Formula; System; Theory; Remark; Removal energy (at the easiest site found, with any ligands taken from the surface) [eV]
ruthenium (0001) surface, bare before adsorption, with 7.9 × 10¹⁴ S atoms/cm² adsorbed; removal of one surface atom as Ru(g), 0.76 nm^2 surface supercell; r2SCAN+rVV10; "not checked against measurements; an upper bound"; 7.97
initially bare cubic TaN(100), after replacing 10.4 N per nm² by O; removal of one surface atom as Ta(g), 0.77 nm^2 surface supercell; RPBE//r2SCAN+rVV10; "not checked against measurements; a rebuilt layer, which a real surface needn't reach; an upper bound; the starting surface has a lower form"; 9.92
4H-SiC(0001), with one H on each top Si atom, after replacing 6.1 H per nm² by F; removal of one surface atom as SiF(g), 0.98 nm^2 surface supercell; HSE06//r2SCAN+rVV10; "not checked against measurements; an upper bound; on the hexagonally stacked one of this polytype's two terraces"; 9.55
fully dehydroxylated, siloxane-bridged α-quartz SiO2(0001) following uptake of 2.8 HBr/nm² on the clean surface; removal of one surface atom as H2O(g), 1.44 nm^2 surface supercell; rev-vdW-DF2//r2SCAN+rVV10; "not checked against measurements; a rebuilt layer, which a real surface needn't reach; an upper bound"; 2.56